Calculated properties

O-vacancy defect near the interface of an amorphous ZrO<sub>2</sub> film on amorphous Al<sub>2</sub>O<sub>3</sub>, d<sub>int</sub> = 5.2 Å (in a-Al<sub>2</sub>O<sub>3</sub>, from interface #1) by r2SCAN (remark: one site in one model; a metastable level in HSE06; the same calculation in HSE06 missed its lab check) → defect level (+1/0) above E<sub>V</sub> of a-ZrO<sub>2</sub> 1.75 eV